DFT results

Rb2ScSbS4 (R-3m) / r²SCAN+rVV10 / calculated band gap: 1.43 eV
Li2MgTi3O8 (R-3m) / r2SCAN / formation energy: -3.07 eV/atom
BaTiS3 (P6_3/mmc) / r²SCAN+rVV10 / formation energy: -1.96 eV/atom
Tl2PtAs2S6 (P-3) / rev-vdW-DF2 / density: 5.99 g/cm³ / energy above competing phases: 18 meV/atom
Na2CuNiCl6 (P2_1/c) / r²SCAN+rVV10 / largest altermagnetic splitting: 0.32 eV / mean altermagnetic splitting: 0.034 eV / lead of the best altermagnetic order over the best other: 10.3 meV per magnetic atom
PbCdF4 (P4/mmm) / r2SCAN / bulk modulus: 93 GPa
YbCoC2 (Amm2) / r2SCAN / formation energy: -0.28 eV/atom
Ti2Fe3Sb2 (R3m), no spin / r²SCAN+rVV10 / volume: 14.6 Å³/atom
Sr2SiS4 (P2_1) / r2SCAN / formation energy: -1.82 eV/atom
B6P (R-3m) / r²SCAN+rVV10 / density: 2.61 g/cm³ / energy above competing phases: -184 meV/atom / cohesive energy: 6.23 eV/atom; vs observed: density 2.599 g/cm³ (boron carbide type, 300 K, pycnometric)
Tl2HgHfS4 (I-42m) / r²SCAN+rVV10 / formation energy: -0.84 eV/atom
KPtIn4 (P4/mmm) / r2SCAN / density: 6.11 g/cm³ / energy above competing phases: 170 meV/atom / cohesive energy: 2.95 eV/atom / states at Fermi level: 0.55 per eV per atom
Li4Tl2BiSb (R-3m) / PBE / density: 7.03 g/cm³ / energy above competing phases: 22 meV/atom / cohesive energy: 2.36 eV/atom / states at Fermi level: 0.002 per eV per atom
BiScF6 (Imma) / PBE / calculated band gap: 4.43 eV
Zn2Si2AsP3 (P222_1) / r²SCANh / formation energy: -0.38 eV/atom
EuLu2ZnAl2 (I4/mmm) / r2SCAN / formation energy: -0.36 eV/atom
Cs2GeTeO6 (P-31c) / r²SCAN+rVV10 / shear modulus: 22.2 GPa / Young's modulus: 54.6 GPa
NaCaBi (Pnma) / PBE / density: 4.82 g/cm³ / cohesive energy: 2.52 eV/atom
Zr3Os4Si2 (P-62m) / PBE / density: 12.07 g/cm³ / energy above competing phases: 75 meV/atom / cohesive energy: 7.44 eV/atom / states at Fermi level: 0.71 per eV per atom
SrCdOsO5 (C2/c) / r2SCAN / density: 7.18 g/cm³ / energy above competing phases: 80 meV/atom
K2SiN2 (Ibam) / HSE06 / volume: 16.7 Å³/atom
H3PO2 (Cmc21) / r²SCAN+D4 / net magnetic moment: 0.00 μB/atom
CsMn4AsN2 (P4/mmm) / r2SCAN / volume: 17.4 Å³/atom
inverse perovskite LiBaF3 / G₀W₀@r²SCAN (with r²SCAN's spin-orbit coupling added) / calculated least direct gap by G0W0 with spin-orbit coupling: 10.83 eV / calculated excess of the least direct gap over the band gap by G0W0 with spin-orbit coupling: 0.00 eV